Calculated properties

SnC2Si13 (space group P-42m) by r2SCAN meta-GGA -> density 2.936 g/cm³, mean distance to the closest neighbouring atom 2.150 angstrom, unit-cell parameter a 5.254 angstrom, c-axis length 10.40 angstrom, C-site bond length averaged over the 4 nearest neighbours 2.023 angstrom
Co5Ta (space group C2/m) by SOGGA -> magnetization M 0.82 μB per atom
ZnGaCuPt (space group F-43m) by GGA-PBEsol -> lowest zone-centre optic mode frequency (negative when imaginary) 103.6 cm⁻¹
SnMg6O8 (space group Fm-3m), -0.75% (001) biaxial strain by r2SCAN0 -> calculated minimum direct band gap 6.847 eV
ZnMgSe2 (space group Cm) by r2SCAN meta-GGA -> energy per atom referenced to the Pmc21 atomic arrangement 5.156 meV per atom
ScNb4Fe5 (space group P4/mmm), +1.2% uniaxial strain along [100] by GGA-PBEsol -> c-axis length 15.19 angstrom, density 8.242 g/cm³, mean distance to the closest neighbouring atom 2.609 angstrom, smallest first-neighbour distance of niobium 2.562 angstrom, maximum first-shell bond length around niobium 2.630 angstrom, average transverse strain -0.399 %
ScTa6Nb2 (space group P-3m1) by r2SCAN meta-GGA -> atomic volume 18.6 Å3/atom
Sn3Cu2Au (space group P63/mmc) by HSE06 hybrid DFT -> N(E) within ~0.4 eV of EF 0.261 states/eV per atom